Simulation summary

We ran PBEsol on HSE06 geometries on a S–vacancy defect pair (S$_{\mathrm{P}}$–V$_{\mathrm{P}}$) in InP (charge +1, spin 1/2, about C1 symmetry, nucleus: In with 4 P at 2.55 to 2.56 Å, 4.23 Å from the atom with the most spin) (remark: this charge is never the stable one; the isotropic part lacks core polarization) and found that its ¹¹⁵In isotropic hyperfine constant is 134 MHz and its ¹¹⁵In anisotropic HF coupling A$_{aniso}$ (A∥ = A$_{iso}$ + 2A_aniso) is 6.38 MHz.